First-principles data

Crystal; Space group; Case; Theory; Remark; Result
Ca1 O5 Te2; #14; conduction electrons; HSE06 + spin-orbit coupling; -; "Seebeck coefficient S at T = 900 K and doping concentration 1e+18 cm⁻³ -653 uV/K; Seebeck coefficient S at T = 900 K and doping concentration 1e+19 cm⁻³ -456 uV/K; Seebeck coefficient S at T = 900 K and doping concentration 1e+20 cm⁻³ -263 uV/K; Seebeck coefficient S at T = 900 K and doping concentration 1e+21 cm⁻³ -100 uV/K"
BaBi4O6Br2; I4/mmm; holes; r²SCAN + spin-orbit coupling; The undoped crystal's own electrons and holes change the coefficient by 10 μV/K or more up to 10²¹ per cm³ at 300 K, up to 10²¹ at 600 K and up to 10²¹ at 900 K, and the second set's often at heavier doping and lower temperature too. Those values, of which some even have their sign reversed, hang on the overlap, and on giving electrons and holes the same relaxation time. r2SCAN can close a real gap. HSE06 gives these bands a gap of 0.05 eV; "Seebeck coefficient S at T = 900 K and doping concentration 1e+18 cm⁻³ -16 uV/K; Seebeck coefficient S at T = 900 K and doping concentration 1e+19 cm⁻³ -15 uV/K; Seebeck coefficient S at T = 900 K and doping concentration 1e+20 cm⁻³ -12 uV/K; Seebeck coefficient S at T = 900 K and doping concentration 1e+21 cm⁻³ 12 uV/K"
BiSb3Te6; Cm; holes; HSE06 + spin-orbit coupling; -; "Seebeck coefficient S at T = 900 K and doping concentration 1e+18 cm⁻³ 36 uV/K; Seebeck coefficient S at T = 900 K and doping concentration 1e+19 cm⁻³ 76 uV/K; Seebeck coefficient S at T = 900 K and doping concentration 1e+20 cm⁻³ 187 uV/K; Seebeck coefficient S at T = 900 K and doping concentration 1e+21 cm⁻³ 67 uV/K"
ordered Ba0.5Sr0.5O; #166; conduction electrons; r²SCAN + spin-orbit coupling; -; "Seebeck coefficient S at T = 900 K and doping concentration 1e+18 cm⁻³ -662 uV/K; Seebeck coefficient S at T = 900 K and doping concentration 1e+19 cm⁻³ -464 uV/K; Seebeck coefficient S at T = 900 K and doping concentration 1e+20 cm⁻³ -270 uV/K; Seebeck coefficient S at T = 900 K and doping concentration 1e+21 cm⁻³ -103 uV/K"
ordered Mg0.5Zn0.5S; #115; conduction electrons; HSE06 + spin-orbit coupling; -; "Seebeck coefficient S at T = 900 K and doping concentration 1e+18 cm⁻³ -452 uV/K; Seebeck coefficient S at T = 900 K and doping concentration 1e+19 cm⁻³ -259 uV/K; Seebeck coefficient S at T = 900 K and doping concentration 1e+20 cm⁻³ -100 uV/K"
C1 O5 Sr3; #140; conduction electrons; r²SCAN + spin-orbit coupling; -; "Seebeck coefficient S at T = 900 K and doping concentration 1e+18 cm⁻³ -805 uV/K; Seebeck coefficient S at T = 900 K and doping concentration 1e+19 cm⁻³ -607 uV/K; Seebeck coefficient S at T = 900 K and doping concentration 1e+20 cm⁻³ -408 uV/K; Seebeck coefficient S at T = 900 K and doping concentration 1e+21 cm⁻³ -205 uV/K"
B1 Cd1 Li1 O3; #2; conduction electrons; HSE06 + spin-orbit coupling; -; "Seebeck coefficient S at T = 900 K and doping concentration 1e+18 cm⁻³ -544 uV/K; Seebeck coefficient S at T = 900 K and doping concentration 1e+19 cm⁻³ -347 uV/K; Seebeck coefficient S at T = 900 K and doping concentration 1e+20 cm⁻³ -163 uV/K"
Li3Ga(BO3)2; P-1; electrons; r²SCAN + spin-orbit coupling; -; "Seebeck coefficient S at T = 900 K and doping concentration 1e+18 cm⁻³ -580 uV/K; Seebeck coefficient S at T = 900 K and doping concentration 1e+19 cm⁻³ -382 uV/K; Seebeck coefficient S at T = 900 K and doping concentration 1e+20 cm⁻³ -194 uV/K; Seebeck coefficient S at T = 900 K and doping concentration 1e+21 cm⁻³ -54 uV/K"
Cs2 F6 Ti1; #225; conduction electrons; HSE06 + spin-orbit coupling; The electrons are so heavy that they may hop rather than move in bands, which the calculation assumes; "Seebeck coefficient S at T = 900 K and doping concentration 1e+18 cm⁻³ -880 uV/K; Seebeck coefficient S at T = 900 K and doping concentration 1e+19 cm⁻³ -682 uV/K; Seebeck coefficient S at T = 900 K and doping concentration 1e+20 cm⁻³ -483 uV/K; Seebeck coefficient S at T = 900 K and doping concentration 1e+21 cm⁻³ -282 uV/K"
CaRu2P2; I4/mmm; holes; HSE06 + spin-orbit coupling; -; "Seebeck coefficient S at T = 900 K and doping concentration 1e+18 cm⁻³ -2 uV/K; Seebeck coefficient S at T = 900 K and doping concentration 1e+19 cm⁻³ -2 uV/K; Seebeck coefficient S at T = 900 K and doping concentration 1e+20 cm⁻³ -2 uV/K; Seebeck coefficient S at T = 900 K and doping concentration 1e+21 cm⁻³ -3 uV/K"
B4 O12 Sc3 Y1; #2; p-type carriers; r²SCAN + spin-orbit coupling; -; "Seebeck coefficient S at T = 900 K and doping concentration 1e+18 cm⁻³ 848 uV/K; Seebeck coefficient S at T = 900 K and doping concentration 1e+19 cm⁻³ 649 uV/K; Seebeck coefficient S at T = 900 K and doping concentration 1e+20 cm⁻³ 451 uV/K; Seebeck coefficient S at T = 900 K and doping concentration 1e+21 cm⁻³ 254 uV/K"
In2 Se3 Te1 Zn1; #1; p-type carriers; r²SCAN + spin-orbit coupling; -; "Seebeck coefficient S at T = 900 K and doping concentration 1e+18 cm⁻³ 627 uV/K; Seebeck coefficient S at T = 900 K and doping concentration 1e+19 cm⁻³ 432 uV/K; Seebeck coefficient S at T = 900 K and doping concentration 1e+20 cm⁻³ 248 uV/K; Seebeck coefficient S at T = 900 K and doping concentration 1e+21 cm⁻³ 112 uV/K"